Simulation summary

[r2SCAN+rVV10] D022 Pt3Ta, using the VPt3 cell parameters: calculated band gap = 0.00 eV